| formula | system | theory | remark | NQCC C_Q for ²H [MHz] | asymmetry parameter of the nuclear quadrupole interaction |
|---|---|---|---|---|---|
| amorphous In2O3 | H atom (of a hydroxyl; nearest O at 0.986 and 1.91 Å; its O has In at 2.23 Å (which has 6 O), In at 2.28 Å (6 O), In at 2.29 Å (6 O)) at interstitial H (charge +1; as a hydroxyl; nearest metals In at 2.9 Å, In at 2.9 Å, In at 2.9 Å, In at 3.1 Å and In at 3.1 Å) | LAK on r2SCAN geometries | such values missed their lab check, which had only other elements; a learned potential made the glass | 0.232 | 0.02 |
| amorphous InGaZnO_x (In/Ga/Zn molar ratio 2/1/3) | H atom (neighbours Ga at 1.68 Å (which has 3 O), Zn at 2.01 Å (3 O); nearest O at 2.77 and 2.88 Å) at an O vacancy holding one H (charge +1; as H on metal; the missing O was bonded to 1 In, 1 Ga and 2 Zn; nearest metals Ga at 1.8 Å, Zn at 2.0 Å, Zn at 2.4 Å, In at 2.6 Å and Zn at 3.5 Å) | DFT-r2SCAN | such values missed their lab check, which had only other elements; a learned potential made the glass | 0.051 | 0.14 |
| In-Ga-O in the amorphous phase (In:Ga at. ratio 3:1) | H atom (of a hydroxyl; nearest O at 0.984 and 1.92 Å; its O has In at 2.12 Å (which has 5 O), In at 2.23 Å (6 O), In at 2.25 Å (6 O)) at interstitial H (charge -1; as a hydroxyl; nearest metals In at 2.6 Å, In at 2.6 Å, In at 2.6 Å, In at 2.8 Å and In at 3.1 Å) | DFT-r2SCAN | such values missed their lab check, which had only other elements; a learned potential made the glass; it may ionize in a larger cell; metals trap two of the electrons, and in HSE06 such forms are almost never as stable as charge +1; includes a lasting rearrangement of the glass | 0.236 | 0.02 |
| amorphous InGaZnO_x (In/Ga/Zn molar ratio 5/1/6) | H atom (neighbours In at 1.87 Å (which has 5 O), In at 1.90 Å (5 O); nearest O at 2.52 and 2.54 Å) at interstitial H (charge -1; as H on metal; nearest metals In at 1.9 Å, In at 1.9 Å, In at 2.8 Å, Zn at 3.0 Å and Zn at 3.2 Å) | HSE06 on r2SCAN geometries | such values missed their lab check, which had only other elements; a learned potential made the glass; usually not the lowest form at this charge | 0.076 | 0.01 |
| amorphous InGaZnO_x (In/Ga/Zn molar ratio 2/3/1) | H atom (of a hydroxyl; nearest O at 0.986 and 1.77 Å; its O has Ga at 1.93 Å (which has 4 O), In at 2.17 Å (6 O)) at interstitial H (charge -1; as a hydroxyl; nearest metals Ga at 2.4 Å, In at 2.6 Å, Ga at 2.6 Å, In at 3.0 Å and Zn at 3.1 Å) | DFT-r2SCAN | such values missed their lab check, which had only other elements; a learned potential made the glass; metals trap two of the electrons, and in HSE06 such forms are almost never as stable as charge +1 | 0.224 | 0.13 |
| low-density amorphous InGaZnO4 (4.75 g/cm³) | H atom (of a hydroxyl; nearest O at 0.963 and 2.87 Å; its O has Zn at 1.96 Å (which has 4 O), In at 2.22 Å (5 O)) at interstitial H (charge -1; as a hydroxyl; nearest metals Zn at 2.4 Å, In at 2.7 Å, Ga at 3.0 Å, Zn at 3.4 Å and Zn at 4.0 Å) | HSE06 on r2SCAN geometries | such values missed their lab check, which had only other elements; a learned potential made the glass; metals trap two of the electrons, and in HSE06 such forms are almost never as stable as charge +1; includes a lasting rearrangement of the glass | 0.319 | 0.02 |
| Ga-Zn-O in the amorphous phase (Ga:Zn at. ratio 5:1) | H atom (neighbours Ga at 1.52 Å (which has 3 O), Ga at 1.90 Å (3 O); nearest O at 2.17 and 2.59 Å) at an O vacancy holding one H (charge -1; as H on metal; the missing O was bonded to 3 Ga; nearest metals Ga at 1.5 Å, Ga at 1.7 Å, Ga at 2.1 Å, Ga at 3.2 Å and Ga at 3.4 Å) | LAK on r2SCAN geometries | such values missed their lab check, which had only other elements; a learned potential made the glass; metals trap two of the electrons, and in HSE06 such forms are almost never as stable as charge +1 | 0.113 | 0.05 |
| amorphous InGaZnO_x (In/Ga/Zn molar ratio 3/1/2) | H atom (of a hydroxyl; nearest O at 0.999 and 1.68 Å; its O has In at 2.20 Å (which has 6 O), In at 2.23 Å (6 O), In at 2.27 Å (5 O)) at interstitial H (charge +1; as a hydroxyl; nearest metals In at 2.6 Å, In at 2.6 Å, In at 2.7 Å, Ga at 2.8 Å and Ga at 2.9 Å) | DFT-r2SCAN | such values missed their lab check, which had only other elements; a learned potential made the glass | 0.194 | 0.06 |
| amorphous InGaZnO_x (In/Ga/Zn molar ratio 1/3/6) | H atom (neighbours Ga at 1.62 Å (which has 3 O), Zn at 1.84 Å (3 O); nearest O at 2.66 and 2.80 Å) at an O vacancy holding two H (charge 0; as two H on metals; the missing O was bonded to 1 Ga and 3 Zn; nearest metals Ga at 1.9 Å, Zn at 2.0 Å, Zn at 2.0 Å, Zn at 2.3 Å and Ga at 3.4 Å) | HSE06 on r2SCAN geometries | such values missed their lab check, which had only other elements; a learned potential made the glass | 0.075 | 0.24 |
| In-Zn-O in the amorphous phase (In:Zn at. ratio 1:1) | H atom (neighbours In at 1.84 Å (which has 5 O), Zn at 1.93 Å (4 O); nearest O at 2.42 and 2.53 Å) at interstitial H (charge -1; as H on metal; nearest metals In at 1.8 Å, Zn at 1.9 Å, In at 2.5 Å, In at 2.8 Å and Zn at 2.8 Å) | HSE06 on r2SCAN geometries | such values missed their lab check, which had only other elements; a learned potential made the glass; usually not the lowest form at this charge | 0.055 | 0.10 |
| amorphous form of Ga2O3 | H atom (neighbours Ga at 1.60 Å (which has 4 O), Ga at 1.81 Å (3 O); nearest O at 2.38 and 2.58 Å; H at 2.22 Å) at an O vacancy holding two H (charge 0; as two H on metals; the missing O was bonded to 3 Ga; nearest metals Ga at 1.6 Å, Ga at 1.8 Å, Ga at 2.7 Å, Ga at 2.8 Å and Ga at 3.4 Å) | DFT-r2SCAN | such values missed their lab check, which had only other elements; a learned potential made the glass | 0.089 | 0.13 |
| amorphous In-Ga-Zn oxide (In:Ga:Zn = 1:1:4) | H atom (neighbours Ga at 1.69 Å (which has 3 O), Zn at 1.75 Å (3 O); nearest O at 2.77 and 2.88 Å) at an O vacancy holding two H (charge +2; as one H on metal and a hydroxyl; the missing O was bonded to 1 Ga and 2 Zn; nearest metals Ga at 1.8 Å, Zn at 1.9 Å, Zn at 2.9 Å, Ga at 3.3 Å and Zn at 3.4 Å) | LAK on r2SCAN geometries | such values missed their lab check, which had only other elements; a learned potential made the glass | 0.062 | 0.37 |
| amorphous InGaZnO_x (In/Ga/Zn molar ratio 1/1/2) | H atom (neighbours Zn at 1.69 Å (which has 3 O), In at 1.80 Å (4 O); nearest O at 2.59 and 2.70 Å) at an O vacancy holding two H (charge 0; as two H on metals; the missing O was bonded to 3 In and 1 Zn; nearest metals In at 2.1 Å, Zn at 2.3 Å, In at 2.5 Å, In at 2.6 Å and Zn at 3.4 Å) | LAK on r2SCAN geometries | such values missed their lab check, which had only other elements; a learned potential made the glass; includes a lasting rearrangement of the glass | 0.063 | 0.47 |
| amorphous InGaZnO_x (In/Ga/Zn molar ratio 1/3/2) | H atom (neighbours Ga at 1.64 Å (which has 3 O), In at 1.99 Å (3 O); nearest O at 2.66 and 2.72 Å) at an O vacancy holding two H (charge 0; as two H on metals; the missing O was bonded to 2 In, 1 Ga and 1 Zn; nearest metals In at 1.6 Å, Ga at 1.8 Å, Zn at 2.7 Å, In at 3.3 Å and Ga at 3.8 Å) | DFT-r2SCAN | such values missed their lab check, which had only other elements; a learned potential made the glass; the structure isn't a minimum in HSE06; includes a lasting rearrangement of the glass | 0.071 | 0.18 |
| amorphous Ga-Zn oxide (Ga:Zn = 1:5) | H atom (neighbours Ga at 1.64 Å (which has 3 O), Zn at 1.79 Å (3 O); nearest O at 2.73 and 2.77 Å) at an O vacancy holding one H (charge +1; as H on metal; the missing O was bonded to 1 Ga and 2 Zn; nearest metals Ga at 1.9 Å, Zn at 2.0 Å, Zn at 2.6 Å, Zn at 2.8 Å and Zn at 2.9 Å) | LAK on r2SCAN geometries | such values missed their lab check, which had only other elements; a learned potential made the glass; includes a lasting rearrangement of the glass | 0.076 | 0.20 |
| amorphous Ga-Zn oxide (Ga:Zn = 1:2) | H atom (of a hydroxyl; nearest O at 0.993 and 1.63 Å; its O has Ga at 1.86 Å (which has 5 O), Zn at 2.17 Å (4 O), Zn at 2.28 Å (4 O)) at interstitial H (charge -1; as a hydroxyl; nearest metals Ga at 2.4 Å, Zn at 2.5 Å, Zn at 2.5 Å, Zn at 2.6 Å and Zn at 3.0 Å) | DFT-r2SCAN | such values missed their lab check, which had only other elements; a learned potential made the glass; it may ionize in a larger cell; metals trap two of the electrons, and in HSE06 such forms are almost never as stable as charge +1 | 0.209 | 0.07 |
| amorphous In-Zn oxide (In:Zn = 1:3) | H atom (neighbours Zn at 1.63 Å (which has 3 O), Zn at 1.73 Å (3 O); nearest O at 2.50 and 2.60 Å) at interstitial H (charge -1; as H on metal; nearest metals Zn at 1.6 Å, Zn at 1.7 Å, Zn at 2.6 Å, Zn at 2.6 Å and Zn at 2.8 Å) | HSE06 on r2SCAN geometries | such values missed their lab check, which had only other elements; a learned potential made the glass; usually not the lowest form at this charge; includes a lasting rearrangement of the glass | 0.059 | 0.52 |
| amorphous InGaZnO_x (In/Ga/Zn molar ratio 2/1/1) | H atom (neighbours Ga at 1.69 Å (which has 4 O), Ga at 1.71 Å (4 O); nearest O at 2.48 and 2.50 Å) at interstitial H (charge -1; as H on metal; nearest metals Ga at 1.7 Å, Ga at 1.7 Å, Ga at 2.8 Å, Ga at 3.1 Å and Zn at 3.3 Å) | DFT-r2SCAN | such values missed their lab check, which had only other elements; a learned potential made the glass; usually not the lowest form at this charge | 0.072 | 0.30 |
| amorphous InGaZnO_x (In/Ga/Zn molar ratio 4/2/3) | H atom (of a hydroxyl; nearest O at 0.967 and 2.31 Å; its O has Zn at 1.97 Å (which has 4 O), In at 2.11 Å (5 O)) at interstitial H (charge +1; as a hydroxyl; nearest metals Zn at 2.5 Å, In at 2.6 Å, Ga at 2.6 Å, In at 3.3 Å and Ga at 3.4 Å) | HSE06 on r2SCAN geometries | such values missed their lab check, which had only other elements; a learned potential made the glass; includes a lasting rearrangement of the glass | 0.301 | 0.03 |
| amorphous InGaZnO_x (In/Ga/Zn molar ratio 5/1/3) | H atom (neighbours In at 2.00 Å (which has 5 O), In at 2.05 Å (5 O), In at 2.29 Å (5 O); nearest O at 2.45 and 2.50 Å) at interstitial H (charge -1; as H on metal; nearest metals In at 2.0 Å, In at 2.1 Å, In at 2.3 Å, Zn at 2.8 Å and Ga at 3.4 Å) | HSE06 on r2SCAN geometries | such values missed their lab check, which had only other elements; a learned potential made the glass; usually not the lowest form at this charge | 0.023 | 0.75 |
| amorphous InGaZnO_x (In/Ga/Zn molar ratio 10/1/1) | H atom (of a hydroxyl; nearest O at 0.970 and 1.91 Å; its O has In at 2.08 Å (which has 5 O), In at 2.13 Å (6 O)) at interstitial H (charge +1; as a hydroxyl; nearest metals In at 2.5 Å, In at 2.7 Å, Ga at 2.7 Å, In at 2.8 Å and In at 2.9 Å) | LAK on r2SCAN geometries | such values missed their lab check, which had only other elements; a learned potential made the glass; includes a lasting rearrangement of the glass | 0.280 | 0.01 |
| In-Zn-O in the amorphous phase (In:Zn at. ratio 1:2) | H atom (neighbours Zn at 1.61 Å (which has 3 O), Zn at 1.76 Å (3 O); nearest O at 2.76 and 2.77 Å) at an O vacancy holding one H (charge +1; as H on metal; the missing O was bonded to 1 In and 3 Zn; nearest metals Zn at 1.6 Å, Zn at 2.3 Å, In at 2.3 Å, Zn at 2.9 Å and Zn at 3.6 Å) | LAK on r2SCAN geometries | such values missed their lab check, which had only other elements; a learned potential made the glass; includes a lasting rearrangement of the glass; the sign means little, as η is near 1 | 0.049 | 0.99 |
| amorphous InGaZnO_x (In/Ga/Zn molar ratio 4/1/1) | H atom (of a hydroxyl; nearest O at 0.973 and 2.50 Å; its O has In at 2.12 Å (which has 6 O), Zn at 2.13 Å (5 O), In at 2.31 Å (6 O)) at interstitial H (charge -1; as a hydroxyl; nearest metals In at 2.5 Å, Zn at 2.6 Å, In at 2.7 Å, In at 2.7 Å and In at 3.0 Å) | LAK on r2SCAN geometries | such values missed their lab check, which had only other elements; a learned potential made the glass; it may ionize in a larger cell; metals trap two of the electrons, and in HSE06 such forms are almost never as stable as charge +1 | 0.275 | 0.05 |
| In-Zn-O in the amorphous phase (In:Zn at. ratio 1:5) | H atom (of a hydroxyl; nearest O at 0.996 and 1.63 Å; its O has Zn at 1.95 Å (which has 4 O), In at 2.23 Å (5 O)) at interstitial H (charge -1; as a hydroxyl; nearest metals Zn at 2.4 Å, Zn at 2.5 Å, In at 2.6 Å, Zn at 2.7 Å and In at 2.9 Å) | LAK on r2SCAN geometries | such values missed their lab check, which had only other elements; a learned potential made the glass; it may ionize in a larger cell; metals trap two of the electrons, and in HSE06 such forms are almost never as stable as charge +1 | 0.197 | 0.10 |
| amorphous InGaZnO_x (In/Ga/Zn molar ratio 3/2/1) | H atom (of a hydroxyl; nearest O at 0.976 and 1.97 Å; its O has Ga at 1.90 Å (which has 4 O), In at 2.21 Å (6 O)) at interstitial H (charge +1; as a hydroxyl; nearest metals Ga at 2.4 Å, Ga at 2.7 Å, In at 2.8 Å, Ga at 3.1 Å and Ga at 3.4 Å) | LAK on r2SCAN geometries | such values missed their lab check, which had only other elements; a learned potential made the glass | 0.261 | 0.10 |
| In-Ga-O in the amorphous phase (In:Ga at. ratio 2:1) | H atom (of a hydroxyl; nearest O at 0.994 and 1.78 Å; its O has Ga at 1.95 Å (which has 5 O), Ga at 2.03 Å (6 O), In at 2.32 Å (5 O)) at interstitial H (charge +1; as a hydroxyl; nearest metals Ga at 2.5 Å, Ga at 2.6 Å, Ga at 2.6 Å, In at 2.8 Å and In at 2.9 Å) | DFT-r2SCAN | such values missed their lab check, which had only other elements; a learned potential made the glass | 0.206 | 0.04 |
| amorphous In-Ga-Zn oxide (In:Ga:Zn = 1:4:1) | H atom (neighbours Ga at 1.70 Å (which has 3 O), Ga at 1.70 Å (3 O); nearest O at 2.69 and 2.73 Å) at an O vacancy holding one H (charge +1; as H on metal; the missing O was bonded to 1 In and 2 Ga; nearest metals Ga at 1.7 Å, Ga at 1.9 Å, In at 2.2 Å, Ga at 3.4 Å and In at 3.4 Å) | DFT-r2SCAN | such values missed their lab check, which had only other elements; a learned potential made the glass | 0.076 | 0.20 |
| In-Ga-O in the amorphous phase (In:Ga at. ratio 1:5) | H atom (neighbours Ga at 1.60 Å (which has 4 O); nearest O at 2.48 and 2.54 Å) at interstitial H (charge -1; as H on metal; nearest metals Ga at 1.6 Å, In at 2.5 Å, Ga at 3.0 Å, Ga at 3.2 Å and Ga at 3.5 Å) | LAK on r2SCAN geometries | such values missed their lab check, which had only other elements; a learned potential made the glass; usually not the lowest form at this charge | 0.066 | 0.25 |
| amorphous In-Ga oxide (In:Ga = 1:2) | H atom (of a hydroxyl; nearest O at 0.971 and 2.34 Å; its O has In at 2.14 Å (which has 6 O), In at 2.24 Å (6 O), In at 2.31 Å (5 O)) at interstitial H (charge -1; as a hydroxyl; nearest metals In at 2.4 Å, In at 2.7 Å, In at 2.7 Å, In at 2.8 Å and In at 3.0 Å) | HSE06 on r2SCAN geometries | such values missed their lab check, which had only other elements; a learned potential made the glass; it may ionize in a larger cell; metals trap two of the electrons, and in HSE06 such forms are almost never as stable as charge +1; includes a lasting rearrangement of the glass | 0.280 | 0.06 |
| amorphous In-Ga-Zn oxide (In:Ga:Zn = 2:1:2) | H atom (of a hydroxyl; nearest O at 0.998 and 1.64 Å; its O has Zn at 2.09 Å (which has 4 O), In at 2.19 Å (6 O), In at 2.20 Å (6 O)) at interstitial H (charge +1; as a hydroxyl; nearest metals In at 2.6 Å, Zn at 2.7 Å, In at 2.7 Å, In at 2.7 Å and In at 2.8 Å) | LAK on r2SCAN geometries | such values missed their lab check, which had only other elements; a learned potential made the glass | 0.191 | 0.07 |
| In-Ga-O in the amorphous phase (In:Ga at. ratio 1:1) | H atom (neighbours Ga at 1.56 Å (which has 3 O), Ga at 2.08 Å (4 O); nearest O at 2.39 and 2.51 Å) at an O vacancy holding one H (charge +1; as H on metal; the missing O was bonded to 2 In and 2 Ga; nearest metals In at 2.2 Å, Ga at 2.4 Å, Ga at 2.4 Å, In at 2.8 Å and Ga at 3.4 Å) | HSE06 on r2SCAN geometries | such values missed their lab check, which had only other elements; a learned potential made the glass | 0.077 | 0.21 |